Simulation summary

With LC-ωPBE-D3(BJ)/SMD//B3LYP-D4, we obtain for the aqueous etch step in which HF plus H$_{3}$O⁺ breaks the Si-O bond of Si(OH)F$_{2}$-OH (associative reaction path, 1 M etchant as a preformed complex, 3 added explicit waters) (remark: this method missed its lab check; the change with temperature is unreliable) a log10 of the Eyring rate constant per bond (s⁻¹) at 80 °C and 1 M preassociated etchant of 3.6.
Calculations on the (111) CTB in gallium phosphide (space group #216) (rotation-type twin, normal tensile strain ε$_{⊥}$ = 3%, enthalpy at the fixed stress of that strain) with LDA on r²SCAN geometries yield an electron potential-energy step across the fault, towards the cation face of -0.008 eV.
Calculations on an isolated pair of neutral Ga and Br atoms (lowest electronic state found, relative to the separate atoms) with scalar-relativistic r²SCAN (remark: not checked against measurements) yield an interatomic potential energy U(r) at r = 1.2 Å of 46.97 eV, an interatomic potential energy U(r) at r = 1.3 Å of 29.57 eV, an interatomic potential energy U(r) at r = 1.4 Å of 17.93 eV, an interatomic potential energy U(r) at r = 1.5 Å of 10.10 eV, an interatomic potential energy U(r) at r = 1.6 Å of 4.839 eV and an interatomic potential energy U(r) at r = 1.8 Å of -0.977 eV.
With DFT-HSE06, we obtain for an O vacancy with added 2 F near the interface of amorphous Al2O3 on amorphous SiO2 (1.2 Å into the amorphous Al2O3 from interface 1) (remark: one site in one model) a net spin polarization N↑ − N↓ in charge state 0 of 0.00 Bohr magnetons.
With r²SCAN with a full core hole, we obtain for an O atom (neighbours Zn at 1.93 Å (which has 4 O), Zn at 1.94 Å (4 O), Zn at 2.05 Å (4 O), In at 2.26 Å (5 O)) in amorphous In-Zn oxide (In:Zn = 1:3) (defect-free, quenched sample 1, 1 eV broadening, energy scale calibrated to ZnO's measured peak) (remark: not checked against measurements; a learned potential made the glass) an O K-edge XAS peak cross-section (1st of 3 peaks) of 1.07 Mb, a peak absorption cross section at the oxygen K edge (2nd peak out of 3) of 0.95 Mb and an oxygen K-edge X-ray absorption cross section at peak 3 of 3 of 0.56 Mb.
Calculations on the reaction Ru(dmbd)(CO)3(g) + 5/4 CH3CH2OH(g) → Ru(s) + 5/4 dmbd(g) + 5/4 CH3CHO(g) + 3/2 CO2(g) (dmbd: 2,3-dimethylbutadiene) with ωB97M(2) with measured sublimation enthalpies (remark: the same calculation in ωB97M-V missed its lab check) yield a ΔH$_{rxn}$(298 K) of 0.66 eV.
With transition-state theory on rev-vdW-DF2//r²SCAN+rVV10, we obtain for the reaction O-H* + MoCl5 → O-MoCl4* + HCl on hydroxylated m-ZrO$_{2}$(-111) with 4.5 × 10¹⁴ bridging OH/cm² (A = 1.33 nm², P = 10 Pa) (remark: this method missed its lab check on sticking probabilities; a lower path may exist; with estimated vibrations) a log10(k$_{rev}$/s⁻¹) at 250 °C of 1.7 and a lg of the reactive collision probability at the surface at 250 °C of 0.0.
With r²SCAN+rVV10, we obtain for a free-standing HfO$_{2}$ slab (parent phase: monoclinic P21/c, orientation: (-101), cation layers: 10) (bare surfaces) (remark: not checked against measurements) a separation of cation layers 1 and 2 (layer 1 outermost, mean of the two faces) of 1.788 Å, a separation of cation layers 2 and 3 (layer 1 outermost, mean of the two faces) of 1.952 Å, a separation of cation layers 3 and 4 (layer 1 outermost, mean of the two faces) of 1.986 Å, a separation of cation layers 4 and 5 (layer 1 outermost, mean of the two faces) of 1.957 Å and a separation of cation layers 5 and 6 (layer 1 outermost, mean of the two faces) of 1.964 Å.
With rev-vdW-DF2//r²SCAN+rVV10, we obtain for the reaction Hf(NEtMe)4 → C12H31HfN4* + H* (by C-H scission; Hf(NEtMe)4 = tetrakis(ethylmethylamido)hafnium) at a full inhibitor layer of ethanol (bound by EtOH → C2H5O* + ½ H2; 4.7 per nm²), less one molecule per cell, on pristine Cu(111) (in-plane cell area 1.48 nm²) (remark: not checked against measurements) an E$_{TS}$ relative to the separated reactants of 0.51 eV, a surface reaction barrier starting from the adsorbed state of 1.33 eV and a shift of the transition-state energy by the inhibitor, inhibited less uninhibited surface, each at its best site of 1.27 eV.
Calculations on Sb incorporated on the B sublattice in boron nitride (space group #216) with DD-RSH-CAM yield a shortest Sb–N bond length, q = +2 of 1.85 Å, an antimony displacement from the lattice site in the +2 charge state of 0.01 Å, a shortest Sb–N bond length, q = +1 of 1.88 Å, an antimony displacement from the lattice site in the +1 charge state of 0.17 Å, a shortest Sb–N bond length, q = 0 of 1.90 Å and an antimony displacement from the lattice site in the 0 charge state of 0.29 Å.
With RPBE, we obtain for the bcc Mo Σ5 (210)[001] symmetrical tilt grain boundary containing Mg (areal solute density 1.13 atoms/nm²) (remark: the same calculation in r2SCAN missed its lab check) a min. E$_{seg}$, E(most stable segregation site) − E(most stable site in bulk Mo) of -0.59 eV.
Calculations on the reaction Zn(Me-amd)(C2H5)* → Zn(C2H5)* + Me-amd* on Ir(111) (Me-amd: N,N'-dimethylacetamidinate) with optB88-vdW//rev-vdW-DF2 (remark: the same calculation in rev-vdW-DF2 missed its lab check; no saddle was found on the path) yield a top of the proposed energy profile, referenced to the adsorbed reactant of 0.08 eV and an E$_{a}$,app along the proposed path (gas-phase reactant as reference) of -2.96 eV.